Simulation summary

Formula  Symmetry  Case  Functional  Result
Ag3Sn2Ge3P6  I-43m  temperature: 300  DFT-r2SCAN  four-phonon (4ph) share of scattering among the phonons responsible for heat transport at 300 K from the Peierls–Boltzmann equation in r2SCAN 18.8 %
Cr2ZrVO6  R3  temperature: 300  DFT-r2SCAN  four-phonon (4ph) share of scattering among the phonons responsible for heat transport at 300 K from the Peierls–Boltzmann equation in r2SCAN 2.2 %; phonon mean free path at 50% cumulative lattice thermal conductivity at 300 K (BTE, r2SCAN) 94.6 nm
MnGeO4  Cmmm  temperature: 300  DFT-r2SCAN  four-phonon (4ph) share of scattering among the phonons responsible for heat transport at 300 K from the Peierls–Boltzmann equation in r2SCAN 3.7 %; phonon mean free path at 50% cumulative lattice thermal conductivity at 300 K (BTE, r2SCAN) 73.4 nm
Ba2Sr4Ge3N4  Ccce  temperature: 300  DFT-r2SCAN  four-phonon (4ph) share of scattering among the phonons responsible for heat transport at 300 K from the Peierls–Boltzmann equation in r2SCAN 10.9 %; phonon mean free path at 50% cumulative lattice thermal conductivity at 300 K (BTE, r2SCAN) 30.5 nm
Ba4SrCo2N4  P21/c  temperature: 300  DFT-r2SCAN  four-phonon (4ph) share of scattering among the phonons responsible for heat transport at 300 K from the Peierls–Boltzmann equation in r2SCAN 21.4 %; phonon mean free path at 50% cumulative lattice thermal conductivity at 300 K (BTE, r2SCAN) 25.6 nm
ZnCoS2  I-42d  temperature: 300  r2SCAN+rVV10  four-phonon (4ph) share of scattering among the phonons responsible for heat transport at 300 K from the Peierls–Boltzmann equation in r2SCAN 16.7 %; phonon mean free path at 50% cumulative lattice thermal conductivity at 300 K (BTE, r2SCAN) 348.5 nm
Ca5Fe2N4  P4/ncc  temperature: 300  DFT-r2SCAN  four-phonon (4ph) share of scattering among the phonons responsible for heat transport at 300 K from the Peierls–Boltzmann equation in r2SCAN 7.6 %; phonon mean free path at 50% cumulative lattice thermal conductivity at 300 K (BTE, r2SCAN) 31.7 nm
TcAlGe  P4/mmm  temperature: 300  DFT-r2SCAN  four-phonon (4ph) share of scattering among the phonons responsible for heat transport at 300 K from the Peierls–Boltzmann equation in r2SCAN 10.2 %; phonon mean free path at 50% cumulative lattice thermal conductivity at 300 K (BTE, r2SCAN) 27.4 nm; increase in κL from natural abundance to isotopically pure at 300 K in r2SCAN 5.4 %